compound  symmetry  method  remark  result
MnLiNaSe2  P3m1  r²SCAN  -  average spin moment per Mn atom including induced moments 4.9 μ_B
WZn2AgO6  P1  r²SCAN  Some of its fitted couplings may be false, so none of these values can be relied on  average spin moment per Ag atom including induced moments 1 μ_B